## La₂Rh (Fm3̄m)
optB88-vdW results
lowest optical phonon at the zone centre (negative if imaginary): 98.97 cm⁻¹

## ordered Sc₀.₅Ga₀.₅N (P1)
r²SCAN results
mean distance from Sc to its 4 nearest neighbours: 2.086 Å

## Nb₃Ru (Immm)
optB88-vdW results
density of states within about 0.2 eV of the Fermi level: 0.650 states/eV per atom
mean Fermi velocity: 5.330 10⁵ m/s

## Ti₂Zn (P6₃/mmc), at the lattice parameters of Ti₂Al
HSE06 results
computed band gap: 0.0 eV

## YNi (P2₁/m)
MACE-MPA-0 (machine-learned potential) results
highest zone-centre vibration of the computed cell: 174.1 cm⁻¹

## Au₅Cu (Pmmm)
r²SCAN+D4+SOC results
volume: 16 Å³/atom

## PrMn₂Ge₂ (I4/mmm)
PBEsol+U results
volume: 17 Å³/atom

## ordered SnS₁.₅Te₀.₅ (Pmn2₁)
rev-vdW-DF2 results
density of states within about 0.4 eV of the Fermi level: 0.170 states/eV per atom

## Ni₄Zn₃Al (I4/mmm), at 7.5 gigapascals
r²SCAN results
change in volume: -3.925 %

## ordered Ge₀.₆₂₅Sn₀.₃₇₅ (P4̄m2)
PBEsol results
lowest optical phonon at the zone centre (negative if imaginary): 34.09 cm⁻¹
mean lattice thermal conductivity at 300 K: 10.23 W/(m K)
lattice thermal conductivity across the c axis at 300 K: 11.80 W/(m K)
mean lattice thermal conductivity at 300 K with a single isotope of each element: 10.74 W/(m K)

## Ga₃Al₂AsSb₄ (Imm2)
M06-SX results
computed band gap: 1.0 eV

## PtZrF₆ (R3̄)
PBEsol results
remark: doubtful
density: 4.885 g/cm³
lattice constant a: 5.693 Å
lattice constant c: 14.54 Å